{"formula": "diamond (C)", "case": "W at a substitutional site, in the q = +2 charge state", "xc": "r2SCAN", "remark": "such values missed their lab check", "mean initial-state C 1s binding energy shift of 3 atoms at 1.8 Å from the defect centre, relative to the pristine crystal [eV]": 1.51, "initial-state C 1s core-level shift ΔE_B with respect to the perfect crystal for the atom at 2.1 Å from the defect centre [eV]": 1.00, "mean initial-state C 1s binding energy shift of 3 atoms at 2.2 Å from the defect centre, relative to the pristine crystal [eV]": 2.77, "mean initial-state C 1s binding energy shift of 3 atoms at 2.5 Å from the defect centre, relative to the pristine crystal [eV]": 2.38, "mean initial-state C 1s binding energy shift of 5 atoms at 2.7 Å from the defect centre, relative to the pristine crystal [eV]": 1.71, "mean initial-state C 1s binding energy shift of 2 atoms at 3.6 Å from the defect centre, relative to the pristine crystal [eV]": 1.77}
{"formula": "4H-SiC", "sg": "P6_3mc, hexagonal", "case": "native C interstitial paired with the H interstitial, 4H, q = +1, C site (4 × Si at 1.88–1.90 Å)", "xc": "r2SCAN", "remark": "such values missed their lab check", "initial-state C 1s core-level shift ΔE_B with respect to the perfect crystal for the atom at 0.5 Å from the defect centre [eV]": 1.12, "initial-state C 1s core-level shift ΔE_B with respect to the perfect crystal for the atom at 1.6 Å from the defect centre [eV]": 1.73, "mean initial-state C 1s binding energy shift of 2 atoms at 2.3 Å from the defect centre, relative to the pristine crystal [eV]": 0.42, "mean initial-state C 1s binding energy shift of 2 atoms at 2.7 Å from the defect centre, relative to the pristine crystal [eV]": 0.55, "initial-state C 1s core-level shift ΔE_B with respect to the perfect crystal for the atom at 3.2 Å from the defect centre [eV]": 0.40, "initial-state C 1s core-level binding-energy shift relative to the perfect crystal (single atom 3.3 Å from the defect center, lower value of the 2 inequivalent sites at that distance) [eV]": 0.45}